Q: What does DFT (r2SCAN) give for C_i in Mo (minimum-energy geometry along the jump path) (remark: the same calculation in PBEsol missed its lab check)?
A: The relaxation volume is 8.5 Å^3.

Q: What does scalar-relativistic MP2 give for a neutral Ar atom interacting with a neutral Nb atom in vacuum (energies in the center-of-mass system, classical scattering by the repulsive branch of the lowest state identified) (remark: not checked against measurements)?
A: The transport cross-section σtr at E = 100 eV is 4.17 Å², the transport cross-section σtr at E = 300 eV is 2.48 Å², the transport cross-section σtr at E = 1000 eV is 1.25 Å² and the transport cross-section σtr at E = 3000 eV is 0.599 Å².

Task: estimate the DD-RSH-CAM result for Re_Al in alpha-Al2O3 (remark: spin-orbit coupling matters here, and is left out; less sure for a partly filled d or f shell; the host's gap may be too wide).
Answer: charge-state transition level (3+/2+) referenced to the VBM 2.02 eV, charge-state transition level (3+/2+) under the CBM 7.96 eV, charge-state transition level (2+/+) referenced to the VBM 2.81 eV, charge-state transition level (2+/+) under the CBM 7.17 eV, charge-state transition level (+/0) referenced to the VBM 5.97 eV and charge-state transition level (+/0) under the CBM 4.01 eV

Task: estimate the r²SCAN+rVV10 result for the (100) surface of non-polar orthorhombic (Pbcn) HfO2 (with water at a chemical potential of -1.5 eV from a free molecule's energy at 0 K, lowest termination found) (remark: not checked against measurements).
Answer: water coverage 6.7 H2O per nm²

Task: estimate the HSE06 on r²SCAN geometries result for a Zn atom (bonded to 4 O; 2.99 Å from the defect) at an O vacancy (charge 0; the missing O was bonded to 1 In, 1 Ga and 1 Zn; nearest metals Ga at 1.5 Å, Zn at 1.7 Å, In at 2.3 Å, Zn at 3.0 Å and Zn at 3.2 Å) in low-density a-InGaZnO4 (ρ = 5.24 g/cm³) (remark: such values missed their lab check; a learned potential made the glass; the structure isn't a minimum in HSE06).
Answer: ⁶⁷Zn quadrupolar coupling constant C_Q -17.3 MHz

Q: What does ωB97M-V//ωB97X-D3(BJ) give for dissociative electron capture by Al(NCO)2 in the gas phase giving Al(NCO) + NCO⁻ (remark: not checked against measurements)?
A: The thermodynamic threshold energy at 0 K is -0.47 eV.

Task: estimate the r²SCAN+rVV10//rev-vdW-DF2 result for V4Zn5 (space group I4/mmm) (remark: not checked against measurements).
Answer: enthalpy of formation at 298 K (harmonic approximation) -0.086 eV atom⁻¹

Task: estimate the r²SCAN on rescaled PBEsol geometries result for a suspended (0001)-oriented film, 1.39 nm in thickness, of Co (space group P6_3/mmc) (number of atomic layers N = 7).
Answer: g(EF), electronic density of states per atom at the Fermi level 0.798 states/(eV atom)

Q: What does r²SCAN+rVV10 give for a substrate-free HfO2 film with a thickness of 6 cation layers, cut parallel to the (100) plane of the polar Pca21 crystal (polar axis c, 1×2 cell, bare, doped with 1 Al for Hf and 1 interstitial H per 51 Å² cell, dopants in the second cation layer) (remark: this method missed its lab check; includes a lasting rearrangement of the host; the doped film is only metastable with the dopants in the middle)?
A: The energy change on moving Al from the slab center to the given site (negative if downhill) is -0.874 eV per Al.

Task: estimate the PBE0-D3(BJ)/SMD//B3LYP-D4 result for the aqueous oxidation of the Si-Si bond of SiH(OSiH3)2-SiH3 (a cluster model of silicon's native oxide) by HO2⁻ (explicit solvation by 3 extra waters, 1 molar etchant, oxidation in more than one elementary step) (remark: this method missed its lab check).
Answer: free energy of activation ΔG_act (25 °C, max. rise from reactants or any prior minimum) 28.0 kJ mol⁻¹ and per-bond log10 TST rate (rate in s⁻¹) for 1 M etchant at T = 25 °C 7.9

Q: What does rev-vdW-DF2 give for RuCp2 adsorbed on Al-terminated RuAl(100) precovered with 5.0 C2H5 per nm² (supercell area of 1.61 nm²)?
A: The net Bader charge of the adsorbate is 0.01 e, the adsorbate-induced work function change is -0.08 eV and the maximum harmonic vibrational wavenumber of the adsorbate is 3154 cm^-1.

Q: What does DFT (r2SCAN) give for H_i in cubic Sc2O3 (charge state +1) (remark: such values missed their lab check, which had only other elements)?
A: The initial-state Sc 2p BE shift vs. pristine bulk (one atom, 2.1 Å from defect center) is 0.26 eV, the initial-state Sc 2p core-level binding-energy shift relative to the perfect crystal, averaged over 2 atoms 2.5 Å from the defect center is 0.29 eV, the initial-state Sc 2p BE shift vs. pristine bulk (one atom, 2.8 Å from defect center) is 0.23 eV, the initial-state Sc 2p BE shift vs. pristine bulk (one atom, 2.9 Å from defect center) is 0.25 eV, the initial-state Sc 2p BE shift vs. pristine bulk (one atom, 3.0 Å from defect center) is 0.21 eV and the initial-state Sc 2p BE shift vs. pristine bulk (one atom, 3.4 Å from defect center) is 0.45 eV.

Task: estimate the DFT (r2SCAN) result for an In atom (bonded to 6 O; 3.97 Å from the defect) at interstitial H (charge +1; as a hydroxyl; nearest metals In at 2.6 Å, Ga at 2.6 Å, In at 2.6 Å, Ga at 2.6 Å and In at 2.9 Å) in amorphous mixed oxide of indium, gallium and zinc in the atomic proportions 2:1:1 (remark: not checked against measurements; a learned potential made the glass; includes a lasting rearrangement of the glass; without the cell's charged background, about 0.2 eV higher per unit of positive charge; with the core hole its sign may differ).
Answer: initial-state ΔBE(In 1s) vs. the In mean in the defect-free film 0.28 eV and initial-state ΔBE(In 1s) vs. the same atom without the defect 0.23 eV

Task: estimate the r²SCAN+rVV10 result for polar orthorhombic (Pca21) Hf0.5Zr0.5O2 with Y on 6.25% of the cation sites, Ga on 6.25% of the cation sites and compensating vacancies on 3.12% of the O sites (stress-free, one quasi-random Hf14Zr14Y2Ga2O62 cell).
Answer: average effective coordination number of Y 6.6, average bond length of Y 2.271 Å, average effective coordination number of Hf 6.6, average bond length of Hf 2.125 Å, average effective coordination number of Zr 6.5 and average bond length of Zr 2.136 Å

Q: What does scalar-relativistic Hartree-Fock give for a neutral Rb atom interacting with a neutral Tl atom in vacuum (lowest state found, referenced to the free atoms) (remark: not checked against measurements; lacks spin-orbit coupling, which matters here)?
A: The interaction potential at an internuclear distance of 3 Å is 0.445 eV.

Task: estimate the DFT (PBEsol) result for the L12 Al3Sc Σ5 (310)[001] symmetric tilt boundary with Si replacing Sc (0.95 at/nm² of solute) (remark: not checked against measurements).
Answer: segregation energy at the most favorable site relative to the corresponding bulk Al3Sc site, negative if segregating -1.33 eV

Q: What does optB88-vdW//rev-vdW-DF2 give for the dissociation step SiIOH(a) → OH(a) + SiI(a) on the Si-terminated (10-11) slab of hexagonal MoSi2 (remark: the same calculation in rev-vdW-DF2 missed its lab check)?
A: The Ea from the adsorbed reactant is 0.20 eV.

Task: estimate the rev-vdW-DF2 result for Al(Me-amd)(CH3) on NiAl(110) terminated by both Al and Ni (Me-amd: N,N'-dimethylacetamidinate).
Answer: net Bader charge of the adsorbate 0.46 e, adsorption-induced work function shift Δφ for a surface area of 0.94 nm² per adsorbate -1.37 eV and maximum harmonic vibrational wavenumber of the adsorbate 3035 cm^-1

Task: estimate the hybrid DFT (HSE06) result for Sb_Al in Al7BN8 (space group Cm) (ordered alloy, Wyckoff position 4b, coordinated by 4 N at an average distance of 1.90 Å).
Answer: shortest Sb–N bond length, q = -2 2.13 Å, antimony displacement from the lattice site in the -2 charge state 0.37 Å, shortest Sb–N bond length, q = -3 2.20 Å and antimony displacement from the lattice site in the -3 charge state 0.45 Å

Q: What does r²SCAN with spin–orbit coupling + Boltzmann transport with a constant mean free path give for Cs5Hg19 (space group I4/m) (r2SCAN structure) (remark: the same calculation in r2SCAN missed its lab check)?
A: The low-field ordinary Hall constant at 295 K for a field applied along the a direction (positive if hole-like) is -35.5 ×10⁻¹⁰ m³/C, the low-field ordinary Hall coeff. (295 K, B ∥ c, n-type negative) is -17.9 ×10⁻¹⁰ m³/C and the 295 K ordinary Hall coeff. (low field, avg. over directions, − for electrons, + for holes) is -29.6 ×10⁻¹⁰ m³/C.

Q: What does transition-state theory on rev-vdW-DF2//r²SCAN+rVV10 give for MoF6 adsorbed on a full inhibitor layer of 3-hexyne (bound by hexyne → C6H9* + ½ H2; 3.4 per nm²) on pristine W(110) (in-plane cell area 1.48 nm², pressure of the gas 10 Pa) (remark: not checked against measurements; each molecule is taken to wait as the bound ion; the adsorbed precursor is ionized, so this holds only at about one per cell; with estimated vibrations)?
A: The log10 of the equilibrium fractional coverage of the molecular (non-dissociated) precursor state at 400 °C, ignoring its reactions is -4.0.

Task: estimate the r²SCAN + T-matrix and Boltzmann transport result for Na_C in C (space group Fd-3m) (+1 charge state with 2 unpaired e⁻, excluding scattering by free carriers) (remark: this method missed its lab check on dopants that give free carriers; leaves out scattering by the defect's spin or reorientation; rough, as it's largely extrapolated to long waves; rough, as its spin state depends on the k-points).
Answer: lattice thermal conductivity at 300 K for a defect concentration of 1 × 10²¹ cm⁻³ 158 W m-1 K-1

Task: estimate the LAK on r²SCAN geometries result for an O atom (bonded to 3 Ga; 3.90 Å from the defect) at an O vacancy (charge +2; the missing O was bonded to 3 Ga; nearest metals Ga at 2.1 Å, Ga at 2.1 Å, Ga at 2.3 Å, Ga at 2.7 Å and Ga at 3.1 Å) in Ga2O3 with an amorphous structure (remark: such values missed their lab check; a learned potential made the glass).
Answer: C_Q (e²qQ/h) of ¹⁷O 5.13 MHz

Q: What does transition-state theory on r²SCAN+rVV10 give for the reaction Si-H + NH3 → Si-NH2 + H2 of one molecule with one Si-H bond in amorphous silicon nitride with 20 at.% incorporated H (SiN:H, simulated as Si44N62H26) (at one typical bond of length 1.48 Å, where the Si under attack is bound to H at 1.48 Å and three N at 1.73, 1.74 and 1.81 Å, and the departing H to 1 Si) (remark: not checked against measurements; the glass is a bond-switching model; may be several orders of magnitude too high; includes a lasting rearrangement of the glass; no tunnelling or back reaction)?
A: The log10 of the reaction rate per bond in s⁻¹ at 25 °C, in equilibrium with the gas at 1 bar is -25.1.

Q: What does ωB97X-D3(BJ) give for gaseous EtPO3H2⁺ (doublet, cation of: ethylphosphonic acid)?
A: The Hirshfeld spin density on the CH2 group is 0.00, the spin population (Hirshfeld) of the phosphorus atom is 0.04, the spin population of each OH moiety from Hirshfeld analysis is 0.04 and the Hirshfeld spin density on the oxygen bearing no hydrogen atoms is 0.86.

Q: What does r²SCAN-D4//ωB97X-D3(BJ) give for gaseous ZnMe2(NH3) (name: amminedimethylzinc) (remark: not checked against measurements)?
A: The ionisation energy (vertical) is 8.30 eV and the adiabatic ionization potential is 7.47 eV.

Q: What does r²SCAN+rVV10//rev-vdW-DF2 give for the reaction Pt(MeCp)(CH3)3(g) + SiH3N(CH3)2(g) → PtSi(s) + cyclo[C(CH2)CHCHCHCH](g) + CH3NCH2(g) + 3/2 C2H4(g) + 4 H2(g) (remark: this method missed its lab check, putting depositions too far uphill)?
A: The electronic energy of reaction is 2.06 eV, the Gibbs free energy change at 200 °C for gaseous reactants and products each at 1 bar is -1.95 eV, the Gibbs free energy change at 300 °C for gaseous reactants and products each at 1 bar is -2.63 eV and the Gibbs free energy change at 400 °C for gaseous reactants and products each at 1 bar is -3.32 eV.

Task: estimate the DFT (r2SCAN) result for an In atom (bonded to 6 O; 3.30 Å from the defect) at an O vacancy holding one H (charge +1; as H on metal; the missing O was bonded to 3 In and 1 Zn; nearest metals Zn at 1.6 Å, In at 2.1 Å, In at 2.6 Å, Zn at 3.0 Å and In at 3.0 Å) in amorphous mixed oxide of indium, gallium and zinc in the atomic proportions 5:1:3 (remark: such values missed their lab check, which had only other elements; a learned potential made the glass).
Answer: ¹¹⁵In quadrupole coupling C_Q (eQV_zz/h) -100 MHz and EFG tensor asymmetry 0.84

Task: estimate the ωB97X-D3(BJ) result for gaseous MnI (name: manganese monoiodide).
Answer: r(Mn-I) 2.573 Å

Task: estimate the DFT (r2SCAN) result for an O atom (bonded to 2 In and 1 Ga; 2.79 Å from the defect) at an O vacancy (charge +2; the missing O was bonded to 1 In and 3 Zn; nearest metals Zn at 1.8 Å, Zn at 2.7 Å, In at 3.1 Å, Zn at 3.5 Å and Ga at 3.6 Å) in amorphous mixed oxide of indium, gallium and zinc in the atomic proportions 2:1:2 (remark: not checked against measurements; a learned potential made the glass; includes a lasting rearrangement of the glass; without the cell's charged background, about 0.2 eV higher per unit of positive charge; with the core hole its sign may differ).
Answer: initial-state ΔBE(O 1s) vs. the O mean in the defect-free film -0.04 eV and initial-state ΔBE(O 1s) vs. the same atom without the defect -0.16 eV

Q: What does optB88-vdW//rev-vdW-DF2 give for MoBr3 (space group P63/mcm) (remark: has imaginary modes; open d shells are described poorly without a U; only collinear orders in a small cell were searched)?
A: The M_tot per f.u. is 0.00 μB and the max. atomic moment is 1.97 μB.

Task: estimate the LC-ωPBE-D3(BJ)/SMD//B3LYP-D4 result for the aqueous-phase reaction between HF and SiH2(OSiH3)2 forming SiH2F(OSiH3) and SiH3(OH) (non-ionized species at 1 mol·L⁻¹ in pure water, solvent not modeled explicitly) (remark: checked against only a few measurements; the continuum hydrates HF too weakly).
Answer: ΔrG(25 °C) -23.3 kJ mol⁻¹